Calculated properties

Formula & Space group & System & Theory & Result \\
\hline
Ag1 Cs1 Se1 & Cmcm & - & r2SCAN+rVV10 & electron effective mass along [001] 0.38 m0; m_e*[100] 0.63 m0; electron mass parallel to the b-axis 0.64 m0 \\
CaGe2VO6 & C2/c & - & r2SCAN+U & energy above the convex hull 62 meV/atom; crystal density 4.54 g/cm³ \\
BiMoO4 & Pnc2 & - & r2SCAN+U & electric field gradient (EFG) V_zz at bismuth nuclei 4.12 ×10²¹ V/m²; EFG asymmetry (Bi) 0.58; size of the Bi NMR quadrupolar coupling C_Q 42.0 MHz; position of the highest-frequency peak in the bismuth NQR spectrum 6.81 MHz; electric field gradient (EFG) V_zz at molybdenum nuclei -4.35 ×10²¹ V/m²; EFG asymmetry (Mo) 0.82 \\
Nb6 O13 & C2/m & - & r2SCAN meta-GGA & interband part of Im ε(ω) at a photon energy of 0.5 eV 8.0; interband part of Im ε(ω) at a photon energy of 0.75 eV 12; interband part of Im ε(ω) at a photon energy of 1 eV 7.5; interband part of Im ε(ω) at a photon energy of 1.25 eV 5.8; interband part of Im ε(ω) at a photon energy of 1.5 eV 5.9; interband part of Im ε(ω) at a photon energy of 2 eV 3.7 \\
As1 C2 Ga1 V4 & P-6m2 & - & r2SCAN meta-GGA & real part of the dielectric function at 633 nm 6.2; dielectric loss factor ε″ at 633 nm wavelength 19 \\
La2 Si3 Zn2 & Cmcm & - & r2SCAN meta-GGA & Si–Si nearest-neighbor distance 2.37 Å; d_NN(Zn–Si) 2.45 Å; d_NN(La–Zn) 3.13 Å; d_NN(La–Si) 3.14 Å \\
Pd2 Rh1 Y6 & P21/c & - & r2SCAN meta-GGA & cell volume per atom 26.9 Å^3/atom \\
InGa2Sn & Pmmn & - & r2SCAN meta-GGA & E_form 0.12 eV/atom \\
Pb1 Rb2 Sb2 Sr1 & Ibam & 121Sb Mössbauer spectrum & r2SCAN+rVV10 & isomer shift (IS) at the Sb site relative to InSb 0.20 mm/s; quadrupole coupling eQV_zz at the Sb site 8.14 mm/s; electric field gradient (EFG) V_zz at antimony nuclei 18.6 ×10²¹ V/m²; EFG asymmetry (Sb) 0.99 \\
Ag7 Sr2 & R-3m & - & r2SCAN meta-GGA & Ag–Ag nearest-neighbor distance 2.83 Å; d_NN(Sr–Ag) 3.31 Å \\
La3 Mg1 Pt1 & C2/m & - & r2SCAN meta-GGA & single-crystal elastic constant C46 -2.7 GPa \\
Rh1 Ru1 Sb1 Zn1 & F-43m & - & r2SCAN meta-GGA & interband part of Im ε(ω) at a photon energy of 0.5 eV 31; interband part of Im ε(ω) at a photon energy of 0.75 eV 30; interband part of Im ε(ω) at a photon energy of 1 eV 26; interband part of Im ε(ω) at a photon energy of 1.25 eV 23; interband part of Im ε(ω) at a photon energy of 1.5 eV 20; interband part of Im ε(ω) at a photon energy of 2 eV 24 \\